{"compound": "orthorhombic CsTaS3", "space_group": "Cmc21, #36", "method": "r2SCAN+rVV10, under hydrostatic pressure", "bulk modulus from hydrostatic compression [GPa]": 18}